B$_{2}$GaO$_{6}$Sr in R$\bar{3}$ | DFT (PBEsol) | C$_{33}$ 111.2 GPa | C$_{44}$ 35.75 GPa | Voigt-Reuss-Hill Poisson ratio ν$_{VRH}$ 0.330 | longitudinal sound speed in the polycrystalline material 6.341 km s⁻¹ | transverse elastic wave velocity in the polycrystal 3.192 km s⁻¹ | elastic Debye temperature θ$_{D}$ 475.3 K
AsYZr in P4/nmm | hybrid DFT (HSE06) | C$_{33}$ 195.7 GPa | C$_{44}$ 64.50 GPa | Voigt-Reuss-Hill Poisson ratio ν$_{VRH}$ 0.258 | longitudinal sound speed in the polycrystalline material 5.258 km s⁻¹ | transverse elastic wave velocity in the polycrystal 3.002 km s⁻¹ | elastic Debye temperature θ$_{D}$ 353.4 K
NaAsSe2 in R-3m | DFT (PBEsol) | C$_{33}$ 66.54 GPa | C$_{44}$ 25.50 GPa | Voigt-Reuss-Hill Poisson ratio ν$_{VRH}$ 0.248 | longitudinal sound speed in the polycrystalline material 4.186 km s⁻¹ | transverse elastic wave velocity in the polycrystal 2.424 km s⁻¹ | elastic Debye temperature θ$_{D}$ 283.2 K
BeK$_{2}$O$_{2}$ in I4/mmm | DFT (PBEsol) | C$_{33}$ 91.96 GPa | C$_{44}$ 7.26 GPa | Voigt-Reuss-Hill Poisson ratio ν$_{VRH}$ 0.324 | longitudinal sound speed in the polycrystalline material 4.942 km s⁻¹ | transverse elastic wave velocity in the polycrystal 2.522 km s⁻¹ | elastic Debye temperature θ$_{D}$ 322.4 K